Computed values

We ran r²SCAN-D4//ωB97X-D3(BJ) on the Sn + SH dissociation channel of the isolated Sn(SH) molecule (remark: not checked against measurements; an atom's spin-orbit lowering may be too small) and found that its bond dissociation energy at 0 K is 3.05 eV. We ran DFT (r2SCAN) on a Ga atom (bonded to 4 O at 1.80 to 1.85 Å) in amorphous phase of In-Ga-Zn-O with 1:1:4 cation stoichiometry (defect-free, quenched sample 1) (remark: such values missed their lab check; a learned potential made the glass) and found that its quadrupole coupling C_Q of ⁷¹Ga is -14.6 MHz and its field-gradient asymmetry η is 0.66. We ran PBE0-D3(BJ)//ωB97X-D3(BJ) on the gas-phase dissociation Sn(NH2)4 → Sn(NH2)3 + NH2 (remark: not checked against measurements) and found that its bond dissociation energy at 0 K is 2.96 eV. When one Cr atom on substrate-free monolayer 1H-MoS2 with one vacant Mo site is calculated with r²SCAN+rVV10 (remark: this method missed its lab check), the binding energy (at its deepest site, against the free atom, positive if bound) is 10.17 eV, the energy relative to bulk Cr (at its deepest site) is -6.42 eV and the energy relative to an adatom on the pristine sheet (at its deepest site) is -8.80 eV. When F⁻-assisted hydrolysis of the Si–O bond in Si(OSiH3)(OH)2-OSiH3 (SiO2 cluster model) in aqueous solution (3 further explicit waters, etchant at 1 mol/L, associative path) is calculated with LC-ωPBE-D3(BJ)/SMD//B3LYP-D4 (remark: this method missed its lab check), the Gibbs energy of the third intermediate relative to the separated reactants (adduct, 25 °C) is 71.2 kJ/mol, the Gibbs energy of the fourth transition state relative to the separated reactants (Si-O breaks, 25 °C) is 76.5 kJ/mol and the Gibbs energy of the product complex relative to the separated reactants (25 °C) is 23.3 kJ/mol. When a Si atom (in C3H10NOSi; bonded to O, N and C, and to O of the surface) of the adsorbed product of the step O-SiMe2(NMe2)* + H2O → O-SiMe(NMe2)(OH)* + CH4 (earlier: SiMe2(NMe2)2 binds at O-H and loses NMe2 as HNMe2) on low-cristobalite SiO2 (101) facet terminated by single silanols at 4.9/nm² (coverage 0.61 per nm²) is calculated with r²SCAN ΔSCF on r²SCAN+rVV10 geometries (remark: its lab check passed, but had no case like this; the product may have lower forms), the core-level Si 2p3/2 binding energy (from the vacuum level of the adsorbate-free surface, calibrated to one measured line) is 107.48 eV, the core-level Si 2p3/2 binding-energy shift (relative to the substrate's own line) is -1.17 eV, the initial-state part of the Si 2p3/2 shift (relative to the substrate's own line) is -1.05 eV and the final-state (screening) part of the Si 2p3/2 shift (relative to the substrate's own line) is -0.12 eV. When adsorption system of HF on hydroxylated HfO2(-111) (monoclinic phase), 2.3 terminal and 2.3 bridging OH nm^-2 (coverage 0.76 per nm², intact) is calculated with RPA+rSE@PBEsol//r²SCAN+rVV10 (remark: not checked against measurements; at best metastable, as a reacted form is lower in r2SCAN+rVV10), the adsorption energy (negative if bound) is -0.71 eV. We ran DFT-PBEsol on the band of the Ge-H stretch of GeH bonded to three Ge (4 modes per cell) on Ge(100)-(2×1), with one SH and one H on each dimer, and every SH on the same side of the row (1.3 nm² cell) (remark: not checked against measurements) and found that its infrared intensity (per cell, field normal to the surface) is 36 km/mol. We ran hybrid DFT (HSE06) on polar o-Hf0.5Zr0.5O2 co-doped on the cation sublattice with La (3.12%) and Ta (3.12%) (stress-free, one quasi-random Hf15Zr15LaTaO64 cell, single domain, axis 1 the long one and 3 along the polarization as counted from fluorite) (remark: not checked against measurements) and found that its piezoelectric constant e33 is -1.47 C/m², its piezoelectric constant e31 is -2.25 C/m², its piezoelectric constant e32 is -1.61 C/m², its piezoelectric constant e15 is -0.35 C/m² and its piezoelectric constant e24 is 0.60 C/m². When the reaction PH2* → PH* + H* on Al-terminated θ-CuAl2(001) is calculated with RPBE//rev-vdW-DF2, the activation barrier from the adsorbed reactant is 0.54 eV. We ran optB88-vdW//rev-vdW-DF2 on SiCl3N(CH3)2 adsorbed at the (011) face of PtSi with Si termination (axis convention b < a < c) (remark: the same calculation in rev-vdW-DF2 missed its lab check on binding energies) and found that its harmonic free energy of adsorption at 10 Pa (200 °C) is 0.49 eV, its harmonic free energy of adsorption at 10 Pa (300 °C) is 0.79 eV and its harmonic free energy of adsorption at 10 Pa (400 °C) is 1.08 eV. When CH3C(CH2)CH2 adsorbed on Mo(110) is calculated with rev-vdW-DF2, the shortest bond from adsorbate C to surface Mo is 2.17 Å, the shortest bond from adsorbate H to surface Mo is 2.08 Å, the longest C-H bond length within the adsorbate is 1.16 Å and the longest C-C bond length within the adsorbate is 1.50 Å.